DFT results

o-HfO2 in Pca2_1, #29, silicon-silicon pair (Si_Hf–Si_Hf), charge -1, spin 1/2, about C1 symmetry, nucleus: O with 1 Si at 1.67 Å and 2 Hf at 2.05 to 2.24 Å, 1.67 Å from the atom with the most spin by PBEsol on HSE06 geometries (remark: this charge is never the stable one; the electron may be partly the host's own) → isotropic ¹⁷O hyperfine coupling a -42.9 MHz, axial ¹⁷O hyperfine coupling b (A∥ = a + 2b) -7.03 MHz, net spin on the atom (in its Voronoi cell) 0.046 electrons
bare GaAs(110), Si atom (bonded to 2 N and 2 C) of intact adsorbed SiMe2(NMe2)2, coverage 0.74 per nm² by HSE06 ΔSCF on r²SCAN+rVV10 geometries (remark: its lab check passed, but had no case like this) → core-level Si 2p3/2 binding energy (from the vacuum level of the adsorbate-free surface, calibrated to one measured line) 106.47 eV